CCSD(T)//ωB97X-D3(BJ) predicts that the TaCl2 + Cl⁺ + 2e⁻ channel in the electron ionization of gas-phase TaCl3 (remark: not checked against measurements; a ground state's spin is unsure) has a thermodynamic energy threshold E_thr at 0 K of 17.69 eV. PBE0-D3(BJ)//ωB97X-D3(BJ) predicts that the gas-phase dissociative ionization e⁻ + AlMe2(OMe) → AlMe(OMe) + CH3⁺ + 2 e⁻ (remark: not checked against measurements) has a thermodynamic energy threshold E_thr at 0 K of 13.36 eV. r2SCAN-D4//ωB97X-D3(BJ) predicts that the gas-phase dissociative electron attachment e⁻ + ZnCl(hfac) → ZnCl + hfac⁻ (hfac: hexafluoroacetylacetonato) (remark: not checked against measurements) has a thermodynamic energy threshold E_thr at 0 K of 0.18 eV. ωB97M-V//ωB97X-D3(BJ) predicts that the gas-phase dissociative ionization e⁻ + SnMe(OMe) → SnMe + OCH3⁺ (rearranged) + 2 e⁻ (remark: not checked against measurements) has a thermodynamic energy threshold E_thr at 0 K of 10.49 eV. r2SCAN-D4//ωB97X-D3(BJ) gives the gas-phase dissociative electron attachment e⁻ + NbO(OMe)2 → NbO(OMe) + OCH3⁻ (remark: not checked against measurements) a thermodynamic energy threshold E_thr at 0 K of 3.33 eV. PBE0-D3(BJ)//ωB97X-D3(BJ) predicts that the gas-phase ion-pair formation e⁻ + AsCl → As⁺ + Cl⁻ + e⁻ (remark: not checked against measurements; an atom's spin-orbit lowering may be too small) has a thermodynamic energy threshold E_thr at 0 K of 9.53 eV. CCSD(T)//ωB97X-D3(BJ) predicts that H atom elimination from SiH3(NSi2H6) upon gas-phase electron capture to leave the SiH2(NSi2H6)⁻ anion (remark: not checked against measurements) has a thermodynamic energy threshold E_thr at 0 K of 2.14 eV. PBE0-D3(BJ)//ωB97X-D3(BJ) gives the gas-phase ion-pair formation e⁻ + GaCl2(OSiMe3) → GaCl2⁻ + OSiMe3⁺ (rearranged) + e⁻ (remark: not checked against measurements) a thermodynamic energy threshold E_thr at 0 K of 7.31 eV. ωB97M-V//ωB97X-D3(BJ) predicts that the gas-phase ion-pair formation e⁻ + Ga(OH)2 → Ga(OH)⁺ + OH⁻ + e⁻ (remark: not checked against measurements) has a thermodynamic energy threshold E_thr at 0 K of 9.98 eV. PBE0-D3(BJ)//ωB97X-D3(BJ) predicts that the gas-phase ion-pair formation e⁻ + Ru(allyl) → Ru⁺ + allyl⁻ + e⁻ (remark: not checked against measurements; an atom's spin-orbit lowering may be too small) has a thermodynamic energy threshold E_thr at 0 K of 9.51 eV. CCSD(T)//ωB97X-D3(BJ) predicts that the gas-phase dissociative electron attachment e⁻ + AsH(vinyl) → As(vinyl) + H⁻ (remark: not checked against measurements) has a thermodynamic energy threshold E_thr at 0 K of 2.17 eV. B2GP-PLYP-D3(BJ)//ωB97X-D3(BJ) gives the gas-phase dissociative ionization e⁻ + SiH2Me2 → SiH2Me⁺ + CH3 + 2 e⁻ (remark: not checked against measurements) a thermodynamic energy threshold E_thr at 0 K of 11.02 eV.